Calculated properties

When Ga2SeTe2 [Cc] (-0.5% equibiaxial strain in (010)) is calculated with r2SCAN, the elastic strain energy is 0.285 meV per atom and the average in-plane stress (tensile positive) is -0.305 GPa.
When BeHg3Te4 [I-42m] is calculated with GAM, the V/N is 34.8 A^3/atom.
We ran MS1 on Si3Sb4 [Fd-3m] and found that its V/N is 25.9 A^3/atom.
We ran HSE06 on BaLa2ZnSe5 [I4/mcm] and found that its calculated E_gap is 1.69 eV.